Calculated properties

Compound, Space group, Case, Theory, Remark, Bader charge of the Au atom in charge state 0 [e]
Ga7AlAs8, F-43m, "Au on Al's site, an ordered alloy", r2SCAN meta-GGA, this charge state isn't settled, -0.24